First-principles data

Q: What does r²SCAN give for melt-quenched amorphous Te₄₀Se₃₅Sb₂₅ (remark: a learned potential made the glass)?
A: The static relative permittivity is 31.294.

Task: estimate the r²SCAN result for amorphous As28Ge23Se32S17 (remark: a learned potential made the glass).
Answer: static relative permittivity 10.355

Task: estimate the r²SCAN result for melt-quenched amorphous Ta₂O₅-BaO (molar ratio 72.4:27.6) (remark: a learned potential made the glass).
Answer: static relative permittivity 18.153

Q: What does r²SCAN give for amorphous Ge31S40Te29 (remark: a learned potential made the glass)?
A: The static relative permittivity is 12.310.

Q: What does r²SCAN give for melt-quenched amorphous Al₂O₃-MgO-HfO₂-SiO₂ (molar ratio 29:37.4:18.1:15.5) (remark: a learned potential made the glass)?
A: The static relative permittivity is 9.468.

Task: estimate the r²SCAN result for melt-quenched amorphous HfO₂-Al₂O₃-Nb₂O₅-SiO₂ (molar ratio 59.6:17.2:15.2:7.9) (remark: a learned potential made the glass).
Answer: static relative permittivity 15.764

Q: What does r²SCAN give for melt-quenched amorphous ZnO-Ga₂O₃-In₂O₃ (22 mol% Ga₂O₃ and 11.3 mol% In₂O₃, balance ZnO) (remark: a learned potential made the glass)?
A: The static relative permittivity is 12.999.

Q: What does r²SCAN give for melt-quenched amorphous SnO₂-HfO₂-In₂O₃ (molar ratio 82.1:15.4:2.6) (remark: a learned potential made the glass)?
A: The static relative permittivity is 15.892.

Task: estimate the r²SCAN result for melt-quenched amorphous SnO₂-ZnO-In₂O₃ (36.5 mol% ZnO and 17.6 mol% In₂O₃, balance SnO₂) (remark: a learned potential made the glass).
Answer: static relative permittivity 15.596

Q: What does r²SCAN give for melt-quenched amorphous La₂O₃-Al₂O₃-HfO₂-SiO₂ (molar ratio 27.5:17.4:30.4:24.6) (remark: a learned potential made the glass)?
A: The static relative permittivity is 16.683.

Task: estimate the r²SCAN result for melt-quenched amorphous Se₇₀Ge₂₁As₉ (remark: a learned potential made the glass).
Answer: static relative permittivity 8.172

Q: What does r²SCAN give for melt-quenched amorphous Se₇₁Ge₂₉ (remark: a learned potential made the glass)?
A: The static relative permittivity is 7.410.

Task: estimate the r²SCAN result for melt-quenched amorphous Se₅₀Sb₂₁Te₁₇Ge₁₂ (remark: a learned potential made the glass).
Answer: static relative permittivity 20.851

Task: estimate the r²SCAN result for melt-quenched amorphous Si₀.₇₃Y₀.₂₇O₁.₀₅N₀.₅₄ (remark: a learned potential made the glass).
Answer: static relative permittivity 9.243

Q: What does r²SCAN give for amorphous Sn64Ge21In15 oxide (remark: a learned potential made the glass)?
A: The static relative permittivity is 13.603.

Task: estimate the r²SCAN result for melt-quenched amorphous HfO₂-Y₂O₃-SiO₂ (molar ratio 57.5:19.8:22.8) (remark: a learned potential made the glass).
Answer: static relative permittivity 15.691